TiIr2Al (P4/mmm) / PBE / C13: 166.2 GPa / C33: 340.1 GPa / C44: 100.5 GPa / Poisson's ratio (Hill): 0.299 / aggregate compressional wave velocity VP: 5.322 km s⁻¹ / transverse wave speed cT in a polycrystalline solid: 2.849 km s⁻¹
ordered ScGa0.5Al0.5O3 (P-6m2) / MACE-MPA-0 (machine-learned potential) / C44: 117.2 GPa / Poisson's ratio (Hill): 0.284 / aggregate compressional wave velocity VP: 8.311 km s⁻¹ / transverse wave speed cT in a polycrystalline solid: 4.564 km s⁻¹ / Debye temperature (elastic): 681.3 K